InGaAl2N4 (C2/m), (010) surface, 4.5 Å film by DFT (r2SCAN) -> WF 4.59 eV
Hf2Ge (I4/mcm), (101) surface, 10.2 Å film by DFT-PBEsol -> WF 3.60 eV
Ga2Al3O8(110) surface (C2/m, No. 12), slab thickness = 14.5 Å by HSEsol -> WF 7.20 eV
ZrMoSi(010) surface (Pnma, No. 62), slab thickness = 5.2 Å by vdW-DF-C09 -> WF 3.60 eV
AuCu5(100) surface (Cmmm, No. 65), slab thickness = 7.3 Å by rMS-RPBEl (remark: doubtful: the k-mesh, or the interpolation on it, may be too coarse) -> WF 4.48 eV
ordered NiSe0.5S1.5, phosphorus substituting for selenium (PSe) in a sheet, substitution level 1/6 by DFT-PBEsol (remark: doubtful) -> WF 5.56 eV
Rh2Pt (I4/mmm), (100) surface, 9.5 Å film by v2-sregTM -> WF 4.85 eV
RhNiCuGa(110) surface (F-43m, No. 216), slab thickness = 4.1 Å by DFT (r2SCAN) -> WF 4.86 eV
CoSb2-type IrN2(010) surface, slab thickness = 9.8 Å by rMS-RPBEl -> WF 4.57 eV
Ta6CrRu (I4/mmm), (100) surface, 8.9 Å film by r²SCAN+rVV10 -> WF 4.76 eV
Au4Ag3Al(110) surface (P4/mmm, No. 123), slab thickness = 10.5 Å by DFT (r2SCAN) -> WF 4.56 eV
Y3PdAg2(110) surface (P4/mmm, No. 123), slab thickness = 7.5 Å by optB86b-vdW -> WF 3.44 eV
NbCo2Al3(110) surface (P4/mmm, No. 123), slab thickness = 6.0 Å by hybrid DFT (HSE06) -> WF 4.46 eV
Nb3WSe8 (Cm, No. 8), two-dimensional crystal, 1-layer by OFR2 -> WF 5.42 eV
MgIrZn (I4mm), (110) surface, 17.8 Å film by MS-B86bl -> WF 4.31 eV
Ti2PtAl3(010) surface (Cmmm, No. 65), slab thickness = 12.0 Å by rMS-RPBEl -> WF 3.92 eV
Ti6GaC(11-20) surface (R-3, No. 148), slab thickness = 3.9 Å by DFT (LDA) -> WF 3.42 eV
CaRh2GaSi(100) surface (P4/nmm, No. 129), slab thickness = 4.1 Å by SOGGA -> WF 3.89 eV
NbInS2, film, in (11-20) orientation,, ≈8 Å thick, Nb → Sb substitution at the outermost Nb sites by DFT (r2SCAN) (remark: doubtful) -> WF 4.66 eV
Sc4CoSb(010) surface (C2/c, No. 15), slab thickness = 12.2 Å by r²SCAN+rVV10 -> WF 3.48 eV
NbV2Mo(110) surface (P4/mmm, No. 123), slab thickness = 4.3 Å by DFT-PBEsol -> WF 4.58 eV
La3Bi2Te(11-20) surface (P-3m1, No. 164), slab thickness = 9.2 Å by DFT (r2SCAN) -> WF 3.16 eV
Rh2In2Sn(101) surface (P4/mbm, No. 127), slab thickness = 11.4 Å by optPBE-vdW -> WF 4.59 eV
Ta5Rh4Pd(101) surface (P4/mmm, No. 123), slab thickness = 8.4 Å by r²SCAN+SOC -> WF 4.11 eV
Sc2TiZn3(110) surface (P4/mmm, No. 123), slab thickness = 9.1 Å by DFT (r2SCAN) -> WF 3.92 eV
YZn2Sn2(001) surface (Cmcm, No. 63), slab thickness = 4.3 Å by optPBE-vdW -> WF 4.40 eV
NbW3S8 (Pm, No. 6), two-dimensional crystal, 1-layer by r²SCAN+D3(BJ) -> WF 5.92 eV
FeCoNi3(110) surface (I4mm, No. 107), slab thickness = 3.5 Å by DFT (LDA) -> WF 4.75 eV
Ta2Co3Sn(10-10) surface (P63/mmc, No. 194), slab thickness = 12.9 Å by hybrid DFT (HSE06) -> WF 4.55 eV
Mg8Au3Bi2(010) surface (Cmmm, No. 65), slab thickness = 21.9 Å by DFT (r2SCAN) -> WF 4.42 eV
RuWO5(100) surface (Pmma, No. 51), slab thickness = 7.7 Å by rev-vdW-DF2 -> WF 4.85 eV
CuInSn(11-20) surface (R-3m, No. 166), slab thickness = 8.9 Å by MS0 -> WF 4.28 eV